Simulation summary

Q: What does PBE give for ordered In0.375Ga0.375Al0.25N (Cm) (+3% equibiaxial strain in (100), other strain components zero)?
A: The average nearest-neighbor distance is 2.009 Å, the minimum distance from N to its nearest neighbors is 1.892 Å and the distance from N to its farthest first-shell neighbor is 2.232 Å.

Q: What does PET-MAD-S 1.6+D3(BJ) (machine-learned potential) give for In5P2Sb3 (R3m)?
A: The elastic tensor component C44 is 20.78 GPa.

Task: estimate the Stillinger-Weber (force field) result for ordered Zn0.5Hg0.5S0.5Se0.5 (R3m).
Answer: elastic tensor component C44 25.63 GPa, ν (Hill average) 0.324, polycrystalline longitudinal sound velocity 4.076 km/s, vt (polycrystal) 2.082 km/s and elastic-constant Debye temperature TD 240.8 K

Task: estimate the PBE+D3(BJ) result for ordered Zr0.5Ti0.5Se2 (P2/m) (under biaxial strain of -0.5% in the (100) plane).
Answer: mean density of states in a window of roughly ±0.2 eV centred on EF 0.222 states/eV per atom, strain energy 0.530 meV atom⁻¹ and direction-averaged in-plane stress σip (positive for tension) -0.648 GPa

Q: What does PBE give for antifluorite Li2Se (Fm-3m) (under biaxial strain of +1.5% in the (110) plane)?
A: The strain energy is 1.722 meV atom⁻¹ and the direction-averaged in-plane stress σip (positive for tension) is 1.105 GPa.

Q: What does SevenNet-0 (machine-learned potential) give for Nb3RuCN2 (I4mm) (remark: without LO-TO splitting)?
A: The highest phonon wavenumber at q = 0 (without LO–TO splitting) is 475 cm⁻¹.

Task: estimate the PBE+D3(BJ) result for CdI2-type PtO2.
Answer: static relative permittivity 10.6

Q: What does LDA give for ordered Ba0.5Sr0.5ZrO3 (P4/mmm)?
A: The average volume per atom is 14.1 A^3/atom.

Task: estimate the PBEsol result for PbZnTe2 (P-4m2).
Answer: calculated density 6.119 g/cc, average nearest-neighbor distance 2.765 Å, a 4.481 Å, unit cell dimension c 7.131 Å and mean distance between the lead site and the 4 closest atoms 3.102 Å

Q: What does PBEsol give for Mg4CdZnO6 (P-3m1)?
A: The a is 3.039 Å, the unit cell dimension c is 15.02 Å, the calculated density is 5.128 g/cc and the average nearest-neighbor distance is 2.131 Å.

Q: What does SevenNet-l3i5+D3(BJ) (machine-learned potential) give for ordered Mg0.5Zn0.5O (P3m1)?
A: The total-energy difference E − E_Cm is -2.28 meV atom⁻¹.

Q: What does PBEsol give for calcite CaCO3 (R-3c)?
A: The formation energy is -2.36 eV per atom.
When CaCO3 (R-3c) is measured, the formation enthalpy is -1207 kJ/mol (trigonal).